Calculated properties

When a surface Ru atom (bonded to 9 Ru, and to Cl of the adsorbate; 1.2 Å below the adsorbate-free surface's top heavy atom; one of 2 alike) beside reacted PCl3 (split into ClP (on O and Ru) and 2 × Cl (on Ru)) on Ru(0001)-p(2×2)-O (θ = 1/4, hcp sites) (coverage 0.99 per nm²) is calculated with RPBE ΔSCF on r2SCAN+rVV10 geometries (remark: its lab check passed, but had no case like this; other products may be lower), the Ru 3d5/2 core-level binding energy (CLBE, Fermi-level reference, aligned to one measured peak) is 279.58 eV and the E<sub>B</sub>(Ru 3d5/2) − E<sub>B</sub>(substrate Ru 3d5/2) is -0.42 eV.
We ran PBEsol ΔSCF on r2SCAN+rVV10 geometries on a surface Ru atom (bonded to 6 Al and 4 Ru, and to Si and I of the adsorbate; 0.2 Å above the adsorbate-free surface's top heavy atom) beside reacted SiH2I2 (split into SiH (on Ru), H (on Ru), I (on Ru) and I (on Al and Ru)) on clean RuAl(110) (coverage 1.00 per nm²) (remark: its lab check passed, but had no case like this; its calibration, in a metal, may not carry over; other products may be lower) and found that its Ru 3d5/2 core-level binding energy (CLBE, Fermi-level reference, aligned to one measured peak) is 279.07 eV.